DFT results

Compound, System, Theory, Remark, Result
one NH3 molecule on free-standing graphene with a six-atom hole (one ring) whose 6 rim atoms are replaced by N, at the transition state for passing through, r²SCAN+rVV10, -, "7th highest normal-mode frequency of the guest in the harmonic, frozen-sheet approximation 604 cm-1; 8th highest normal-mode frequency of the guest in the harmonic, frozen-sheet approximation 419 cm-1; 9th highest normal-mode frequency of the guest in the harmonic, frozen-sheet approximation 291 cm-1; 10th highest normal-mode frequency of the guest in the harmonic, frozen-sheet approximation 283 cm-1; 11th highest normal-mode frequency of the guest in the harmonic, frozen-sheet approximation 271 cm-1; imaginary frequency νi of the reaction-coordinate mode (fixed membrane) 171 cm-1"
isolated N atom on suspended pristine monolayer h-BN, at its landing spot on the sheet, r²SCAN+rVV10, -, "guest harmonic frequency ω (highest mode, sheet held rigid) 681 cm-1; harmonic wavenumber ν̃ of the 2nd highest guest mode (rigid membrane) 493 cm-1; 3rd highest harmonic vibrational frequency of the guest (sheet fixed) 307 cm-1"
single He atom on a freestanding h-BN monolayer with one B vacancy, at the maximum of the minimum-energy path through the sheet, r²SCAN+rVV10, -, "guest harmonic frequency ω (highest mode, sheet held rigid) 696 cm-1; harmonic wavenumber ν̃ of the 2nd highest guest mode (rigid membrane) 583 cm-1; imaginary frequency νi of the reaction-coordinate mode (fixed membrane) 298 cm-1"
"free-standing monolayer h-BN with one H-functionalized pore (six-atom ring vacancy, one H at each of the 6 rim sites) and a single CH4 molecule on the sheet", at the maximum of the minimum-energy path through the sheet, r²SCAN+rVV10, -, "13th highest normal-mode frequency of the guest in the harmonic, frozen-sheet approximation 312 cm-1; 14th highest normal-mode frequency of the guest in the harmonic, frozen-sheet approximation 238 cm-1"
one Ar atom on free-standing graphene with a ten-atom hole (two fused rings) whose 8 rim atoms each carry one H, at the maximum of the minimum-energy path through the sheet, r²SCAN+rVV10, within the noise, harmonic wavenumber ν̃ of the 2nd highest guest mode (rigid membrane) 97 cm-1; real wavenumber along the path with the sheet held still 12 cm-1